{"formula": "anti-CdCl2-type diyttrium carbide", "case": "+1.6% (0001) biaxial strain, out-of-plane dimension fixed", "xc": "HSE06 hybrid DFT", "lowest q = 0 optical phonon frequency ν_opt (minus sign if imaginary) [cm-1]": 123.5}
{"formula": "Na₂Al₂P₂S", "sg": "C2/m", "xc": "r2SCAN meta-GGA", "average volume per atom [A^3/atom]": 21}
{"formula": "AsInO3", "sg": "Pna21", "xc": "vdW-DF-cx", "remark": "doubtful: it includes the strain energy of another functional's geometry", "formation energy per atom [eV atom⁻¹]": -1.4}
{"formula": "Ir₄Cd₄AlB", "sg": "C2/m", "case": "with the lattice vectors of Ir₄In₄AlB", "xc": "r2SCAN meta-GGA", "remark": "without LO-TO splitting", "highest phonon wavenumber at q = 0 (without LO–TO splitting) [cm-1]": 639}
{"formula": "Na₃LuBr₆", "sg": "R3", "xc": "DFT (PBEsol)", "static k value": 7}
{"formula": "InSb₂O₄Br", "sg": "P4/mmm", "xc": "HSE06 hybrid DFT", "a-axis lattice constant [Å]": 3.725, "cell length c [Å]": 9.036, "density [g/cm³]": 6.650, "mean nearest-neighbor separation [Å]": 2.317}
{"formula": "IrAg₇", "sg": "Fm3̄m", "case": "(001) in-plane biaxial strain of +1.5%", "xc": "HSE06 hybrid DFT", "average volume per atom [A^3/atom]": 17}
{"formula": "Ca₄BiSe₂I", "sg": "I4/mmm", "xc": "HLE16", "mean electronic dielectric constant ε∞": 5.981, "long-wavelength index of refraction (isotropic average)": 2.446}
{"formula": "Ta", "sg": "Im-3m", "case": "-1.5% biaxial strain in the (111) plane", "xc": "DFT (PBEsol)", "ab-plane electron-phonon resistivity at room temperature [μΩ cm]": 12.55, "phonon-induced electrical resistivity in the c direction at room temperature [μΩ cm]": 12.43, "EPC constant λ": 0.974, "electronic mean free path at room temperature [nm]": 3.628, "experiment": "unstrained Ta (Im-3m): resistivity = 13.5 μΩ cm (bulk), electron–phonon coupling constant = 0.65 (by McMillan's formula, from Tc and Debye temperature, mu* = 0.13); unstrained Ta (bcc, Im-3m): resistivity = 12.5 μΩ cm (293 K)"}
{"formula": "FeB-type zirconium monosilicide", "xc": "r2SCAN meta-GGA", "remark": "without LO-TO splitting", "highest phonon wavenumber at q = 0 (without LO–TO splitting) [cm-1]": 398}
{"formula": "Al₄NSb₃", "sg": "I4̄2m", "case": "uniaxial strain ∥ [110]: +1.5%", "xc": "DFT (PBEsol)", "remark": "without LO-TO splitting", "highest phonon wavenumber at q = 0 (without LO–TO splitting) [cm-1]": 561}
{"formula": "Bi₂OSe₂", "sg": "C2/m", "case": "with the lattice vectors of Bi₂OS₂", "xc": "DD-r2SCANH", "calculated band gap Eg [eV]": 1.3}